HISS predicts that the O_C–H complex near the interface between SiO2 and the polar faces of 4H-SiC (d = 4.2 Å into 4H-SiC, interface 1: SiO2/Si-face 4H-SiC(0001)) (remark: one site in one model; not checked against measurements) has a binding energy of H relative to a free H atom (positive if bound), charge state +2 before and after binding of -0.54 eV, a binding energy of H relative to a free H atom (positive if bound), charge state +1 before and after binding of 2.47 eV, a binding energy of H relative to a free H atom (positive if bound), charge state 0 before and after binding of 1.94 eV, a H binding energy Eb (vs. free atom, positive = bound, EF at the 4H-SiC VBM) of 1.13 eV, a BE w.r.t. free H atom (positive = bound, midgap EF in 4H-SiC) of 2.23 eV and a binding energy relative to an isolated H atom with the Fermi level at the conduction band minimum of 4H-SiC (positive = bound) of 2.30 eV.